Computed values

DFT (LDA) predicts that CoIn6 (P4/mmm, No. 123) has an average DOS within approximately ±0.2 eV of the Fermi level of 0.635 states/eV per atom. GLLB-SC predicts that ZnSnSSe (P63mc) (+0.5% biaxial strain in the (0001) plane) has a hole conductivity effective mass (directional harmonic mean) of 0.651 m_0. hybrid DFT (HSE06) gives Zr4B2SbS (P-6m2, No. 187) a ΔEf of -1.10 eV/atom. rVV10 gives Co5CuAl4 (P4/mmm, No. 123) an average DOS within approximately ±0.2 eV of the Fermi level of 0.688 states/eV per atom, a spin polarization near the Fermi level of -35.73 % and a maximum site-projected spin moment of 0.408 μB.